Calculated properties

r2SCAN run on orthorhombic Ba2LaF8 [Immm, No. 71] finished: electron occupation of the 5p subshell per barium atom = 5.9, centroid of the occupied Ba 5p PDOS (EF = 0) = -8.45 eV, electron occupation of the 5d subshell per lanthanum atom = 0.9, centroid of the occupied La 5d PDOS (EF = 0) = -2.19 eV, electron occupation of the 4f subshell per lanthanum atom = 0.2, centroid of the occupied La 4f PDOS (EF = 0) = -1.31 eV
r2SCAN+rVV10 run on C7H13EuN2O12 [P-1] finished: mean atoms-in-molecules (AIM) basin volume for N = 13.1 Å^3, mean atoms-in-molecules (AIM) basin volume for H = 2.2 Å^3, mean atoms-in-molecules (AIM) basin volume for Eu = 14.2 Å^3, mean atoms-in-molecules (AIM) basin volume for C = 6.8 Å^3, mean atoms-in-molecules (AIM) basin volume for O = 16.5 Å^3
r2SCAN run on gamma-MoC [P-6m2] finished: modulus of rigidity (G) = 254 GPa, E = 618 GPa, Poisson's ratio ν = 0.22, mass per unit volume = 8.67 g/cc, bulk modulus B = 362 GPa, universal elastic anisotropy (AU) = 0.16; vs lab value: density 8.65 g/cm³ (γ, hexagonal); MoC (hexagonal): Poisson's ratio 0.204
r2SCAN run on orthorhombic HfZr5Co6 [Immm, No. 71] finished: orbital-resolved DOS at EF for Hf 5d (eV⁻¹ per Hf atom) = 0.53, orbital-resolved DOS at EF for Zr 4d (eV⁻¹ per Zr atom) = 0.65, orbital-resolved DOS at EF for Co 3d (eV⁻¹ per Co atom) = 0.19
r2SCAN run on hexagonal Ca2RuGa3 [P6_3/mmc, No. 194] (remark: metallic, and in good metals electrons carry most of the heat) finished: ratio of bulk modulus to shear modulus = 1.55, longitudinal elastic wave velocity (vl) = 4.95 km s⁻¹, transverse elastic wave velocity vt = 2.91 km s⁻¹, average elastic wave velocity vm = 3.23 km s⁻¹, Debye temperature = 359 K, minimal lattice thermal conductivity (k_min) = 0.84 W m⁻¹ K⁻¹
r2SCAN run on tetragonal V4FeNi15 [P4/mmm, No. 123] finished: magnetization M = 0.42 μB/atom
r2SCAN+rVV10 run on monoclinic C4H14Cl2N2Pd [P2_1/c, No. 14] finished: mean atoms-in-molecules (AIM) basin volume for N = 9.4 Å^3, mean atoms-in-molecules (AIM) basin volume for H = 6.1 Å^3, mean atoms-in-molecules (AIM) basin volume for Pd = 20.0 Å^3, mean atoms-in-molecules (AIM) basin volume for C = 9.2 Å^3, mean atoms-in-molecules (AIM) basin volume for Cl = 30.8 Å^3
r2SCAN run on hexagonal TaPtSi [P-62m, No. 189] finished: nearest-neighbour Pt–Si distance = 2.38 Å, nearest-neighbour Ta–Si distance = 2.60 Å